DFT results

CsTlGe₂Cl₆ (#123) by DFT-PBEsol → calculated smallest direct gap 0.514 eV
ZrSiN₂O (#9), cell parameters taken from GeSiN₂O by DFT-r2SCAN → calculated smallest direct gap 3.615 eV